[r2SCAN+rVV10] unsupported 8-cation-layer (101) slab cleaved from ferroelectric o-ZrO₂ (Pca21), polar axis c, positive face has 1 O swapped out for N and negative face gains an equal number of H⁺ per 37 Å² cell (remark: not checked against measurements): average bond length of 2-fold coordinated O at the negative polar surface = 1.98 angstrom, average Bader charge of O bonded to 2 cations at the negative polar face = -1.25 e, average bond length of 3-fold coordinated O at the negative polar surface = 2.16 angstrom, average Bader charge of O bonded to 3 cations at the negative polar face = -1.32 e, average bond length of OH coordinated to 2 cations on the negatively polarized surface = 2.25 angstrom, average Bader charge q_B of OH bridging 2 cations on the negatively polarised face = -0.72 e
[RPBE-D3//r2SCAN+rVV10] SiH₂I₂ on the Si(100)-(2×1):F surface, one F on every dimer atom, coverage 0.85 per nm², reacted: split into SiH2FI (with F from the surface, unbound) and I (on Si), 1 I-Si bond opened (remark: not checked against measurements; other products may be lower): reactive adsorption energy from the gas (negative if exothermic) = -0.65 eV
[HSE06-D3(BJ)//r2SCAN+rVV10] low-cristobalite SiO₂(101) with 4.9 single silanol groups per square nanometre, reaction O-Zr(C5H5)(NMe2)2* + H → O-Zr(C5H5)(NMe2)* + HNMe2 (ligand's removal by a hydrogen atom; following O-H* + ZrCp(NMe2)3 → O-Zr(C5H5)(NMe2)2* + HNMe2; the grafted Zr is bonded to one O of the surface), surface cell area 1.63 nm² (remark: not checked against measurements; the surface has already gained unpaired spins): ΔE‡ (from the adsorbed state) = 0.09 eV
[PBEsol] rutile TiO₂/SnO₂ (001) superlattice, P-421m phase, 2/2 cation-layer periodicity, no external stress, ideal rutile frame with a ≤ b (remark: the same calculation in r2SCAN+rVV10 missed its lab check; undoped rutile TiO2 comes out much too soft): soft-mode frequency (E ∥ a) = 85 cm-1, frequency of the soft mode polarized along b = 85 cm-1, frequency of the c-polarised soft phonon = 339 cm-1, proportion of the ionic dielectric response along a arising from the soft phonon = 0.66, proportion of the ionic dielectric response along b arising from the soft phonon = 0.66, soft-mode fraction of the ionic dielectric constant along c = 0.45
[r2SCAN+rVV10] charge-compensated Nd-doped tetragonal HfO₂ (P42/nmc) with Nd on 6.25% of cation sites and vacancies on 1.56% of O sites, cell and ions relaxed to zero stress, single Hf₃₀Nd₂O₆₃ SQS cell (remark: not checked against measurements; the tetragonal cell is distorted, and is tetragonal only on average): shortest cell edge in the pseudocubic setting = 5.103 angstrom, intermediate edge length of the pseudocubic cell = 5.108 angstrom, max(a_pc, b_pc, c_pc) = 5.147 angstrom
[ωB97M-V//ωB97X-D3(BJ)] gaseous HfCpCl2, name: dichloro(cyclopentadienyl)hafnium (remark: a ground state's spin is unsure): energy of the relaxed anion relative to the anion at the neutral geometry = -0.05 eV
[collision-limit rate theory on PW6B95-D3(BJ)//ωB97X-D3(BJ)] the gas-phase ligand exchange ScBr3 + Si2H6 → ScHBr2 + SiH3SiH2Br (remark: not checked against measurements; no saddle was found, and the real rate may be far lower): upper bound on log10(k_∞/cm³ molecule⁻¹ s⁻¹) at 100 °C = -27.5, upper bound on log10(k_∞/cm³ molecule⁻¹ s⁻¹) at 200 °C = -23.2, upper bound on log10(k_∞/cm³ molecule⁻¹ s⁻¹) at 300 °C = -20.5, upper bound on log10(k_∞/cm³ molecule⁻¹ s⁻¹) at 400 °C = -18.5
[PBE0-D3(BJ)//ωB97X-D3(BJ)] gas-phase dissociative electron attachment e⁻ + AlH2(iBu) → AlH(iBu) + H⁻ (remark: not checked against measurements): 0 K thermochemical limit for the reaction = 2.78 eV
[r²SCAN] Al-rich antiphase boundary on (1 0 1) with displacement vector 1/2[1 -1 0] in L12 Al3Li (remark: not checked against measurements): APB formation energy per unit area, elemental Al as the reservoir = 0.151 J/m²
[DD-PBE0 on r2SCAN geometries] Cu atom dissolved interstitially in amorphous HfSiO₄, cell average, taking the minimum-energy configuration from each cell (remark: not checked against measurements; a learned potential made the glass): double donor level (+/2+) above E_v = 3.03 eV
[PBEsol] rhenium grain-boundary diffusion along the CSL Σ5 (210)[001] symmetric tilt boundary in face-centred cubic iridium (remark: the same calculation in r2SCAN missed its lab check; not relaxed in its magnetic state): E_seg relative to the most stable bulk Ir site (negative = bound) = -0.07 eV
[PBEsol ΔSCF on r2SCAN+rVV10 geometries] bare NiSi(010), in the setting Pnma, whose b is the shortest axis, Cl atom (bonded to Si of the surface; Cl-surface Si 2.12 Å) of reacted GeCl4 (split into Cl3Ge (on Ni and Si) and Cl (on Si)), coverage 0.89 per nm² (remark: its lab check passed, but had no case like this; the thin slab distorts; the surface is metastable, as it has a lower form; other products may be lower): Cl 2p3/2 BE (vs. E_F, one-point calibration to experiment) = 198.66 eV